Within rev-vdW-DF2, an adlayer of CH3C on Al/Sc-terminated Al3Sc(111) (1.16 nm² cell) (remark: not checked against measurements; the surface itself rearranges; at best metastable in rev-vdW-DF2) is found to have a ΔE<sub>f</sub> per adsorbate at 10.3 nm^-2 vs. CH<sub>4</sub>(g) and H<sub>2</sub>(g), mean of 2.35 eV.
the loss of H⁻ from In(O)H on gas-phase electron attachment to leave neutral InO was studied in CCSD(T)//ωB97X-D3(BJ) (remark: not checked against measurements), where its thermodynamic threshold (T = 0 K) equals 1.86 eV.